First-principles data

| Compound | Symmetry | Case | Functional | Remark | Result |
|---|---|---|---|---|---|
| OH-terminated α-cristobalite SiO2(101) with 4.9 single Si-OH groups per nm² | - | band of the C-C stretch of CH bonded to two C and Hf (2 modes per cell) at the reacting site after the step O-H* + HfCp(NMe2)3 → O-Hf(C5H5)(NMe2)2* + HNMe2, 1.6 nm² cell | r2SCAN+rVV10 | such values missed their lab check in r2SCAN+rVV10; the product may have lower forms | intensity-weighted mean harmonic frequency 1394 1/cm; harmonic frequency ω of the deuterated analog (D for H) 1365 1/cm |
| a-In-Zn-O (cation ratio In:Zn = 1:2) | - | O atom (bonded to 2 In and 2 Zn; 3.23 Å from the defect) at an O vacancy holding one H (charge +1; as H on metal; the missing O was bonded to 4 In; nearest metals In at 1.9 Å, In at 2.2 Å, In at 2.5 Å, Zn at 2.9 Å and In at 2.9 Å) | HSE06 on r2SCAN geometries | such values missed their lab check; a learned potential made the glass | ¹⁷O C_Q 2.36 MHz |
| TiF4(ad) + Al(N(CH3)2)2(ad) → TiF3(ad) + Al(N(CH3)2)2F(ad) on Al3Ti(110) (Al-terminated) | - | - | RPBE//rev-vdW-DF2 | this method puts whole depositions too far uphill | ΔE_rxn (species adsorbed separately) 0.39 eV |
| amorphous indium gallium zinc oxide with an atomic ratio of In:Ga:Zn = 1:2:1 | - | O atom (bonded to 1 Ga and 3 Zn at 1.86 to 2.14 Å), defect-free, quenched sample 1 | HSE06 on r2SCAN geometries | such values missed their lab check; a learned potential made the glass | ¹⁷O C_Q -2.55 MHz |
| amorphous TiO2 surface with an OH density of 4.1 nm⁻² | - | reaction O-H* + MoO2Cl2 → O-MoO2Cl* + HCl at a full inhibitor layer of butylphosphonic acid (bound by BuPO3H2 + OH* → PC4H10O3* + H2O; 3.4 per nm²), 1.46 nm² cell, gas at 10 Pa | transition-state theory on HSE06-D3(BJ)//r2SCAN+rVV10 | not checked against measurements; a higher saddle may lie on the way; an unconfirmed saddle; one patch of a glass that a learned potential made; the separated products may be too high; with estimated vibrations | log10 of the site-normalised net rate (s⁻¹) at 250 °C, parallel reactions not considered -20.8; log10 of the site-normalised net rate (s⁻¹) at 400 °C, parallel reactions not considered -16.4; log10 of the site-normalised net rate (s⁻¹) at 550 °C, parallel reactions not considered -13.5 |
| 4H-SiC | P63mc | Al on Si's site next to interstitial H, 4H polytype, charge -1, spin 1/2, on the quasi-cubic site of Si, about Cs symmetry, nucleus: Al with 4 C at 1.97 to 1.99 Å, part of the defect, 2.38 Å from the atom with the most spin | DD-PBE0 on HSE06 geometries | this charge is never the stable one; the isotropic part lacks core polarization | isotropic hyperfine parameter a for ²⁷Al 27.4 MHz; b(²⁷Al) = (A∥ − A_iso)/2 1.96 MHz |
| amorphous InGaZnO4 (cooled at 270 K/ps) | - | Zn atom (bonded to 4 O; 3.83 Å from the defect) at interstitial H (charge -1; as H on metal; nearest metals Zn at 1.7 Å, Zn at 1.7 Å, Zn at 2.4 Å, Zn at 2.5 Å and Zn at 3.0 Å) | DFT-r2SCAN | such values missed their lab check; a learned potential made the glass; usually not the lowest form at this charge | C_Q (e²qQ/h) of ⁶⁷Zn 24.5 MHz; ηQ 0.72 |
| the aqueous cleavage of the Si-O bond of Si((CH2)3NH2)(OH)2-OSiH3 (a cluster model of a low-k film or a silane's monolayer) by HF | - | 3 further explicit waters, etchant at 1 mol/L, associative path | ωB97M-V/SMD//B3LYP-D4 | this method missed its lab check; the change with temperature is unreliable | activation free energy at 80 °C (largest rise from the reactants or any earlier minimum) 55.0 kJ mol⁻¹; log10 of the per-bond transition state theory rate in s⁻¹ at 80 °C in 1 M etchant 4.7 |
| a-Ga-Zn-O (cation ratio Ga:Zn = 1:2) | - | O atom (bonded to 1 Ga and 3 Zn; 3.07 Å from the defect) at an O vacancy (charge 0; the missing O was bonded to 2 Ga and 2 Zn; nearest metals Ga at 1.6 Å, Ga at 1.7 Å, Zn at 2.6 Å, Zn at 2.8 Å and Zn at 3.3 Å) | HSE06 on r2SCAN geometries | such values missed their lab check; a learned potential made the glass; includes a lasting rearrangement of the glass | ¹⁷O C_Q 2.64 MHz |
| otherwise H-covered Si(110) | - | band of the antisymmetric C-H stretch of CH3 bonded to Si (2 modes per cell) at the reacting site before the step SiH2CH3* → SiH* + CH4(g) (at two bonded surface atoms (Si-SiH2CH3 and Si-H)), 1.3 nm² cell | DFT-PBEsol | - | ⟨d⟩ of the stretching bonds 1.103 Å |
| Si2H6* → SiH3SiH2* + H* step on the Ni-terminated δ-Ni2Si(100) slab (axes b < a < c) | - | - | harmonic transition-state theory on RPBE//rev-vdW-DF2 | it probably has a faster way to split | log10 of the forward rate coefficient in s⁻¹ at 200 °C 12.9; log10 of the forward rate coefficient in s⁻¹ at 300 °C 13.0; log10 of the forward rate coefficient in s⁻¹ at 400 °C 13.0; log10 of the reactive sticking coefficient at 300 °C 0.0 |
| amorphous WO3 with 4.1 OH/nm² (model of the native oxide on W) | - | reaction O-H* + Hf(OiPr)4 → O-Hf(OiPr)3* + iPrOH (Hf(OiPr)4 = tetraisopropoxohafnium), 1.46 nm² cell, gas at 10 Pa | transition-state theory on rev-vdW-DF2//r2SCAN+rVV10 | this method missed its lab check on sticking probabilities; an upper limit; no saddle was found; one patch of a glass that a learned potential made; other bonds change too | log10 of the site-normalised net rate (s⁻¹) at 150 °C, parallel reactions not considered 4.1; log10 of the site-normalised net rate (s⁻¹) at 250 °C, parallel reactions not considered 4.1; log10 of the site-normalised net rate (s⁻¹) at 350 °C, parallel reactions not considered 4.0; log10 of the site-normalised net rate (s⁻¹) at 450 °C, parallel reactions not considered 4.0 |